[r2SCAN] CuAl₂ (copper dialuminide) (space group I4/mcm), tungsten-on-aluminum substitution (W_Al), structure: θ phase, supercell size: 96 sites: largest eigenvalue of the elastic dipole tensor = -1.2 eV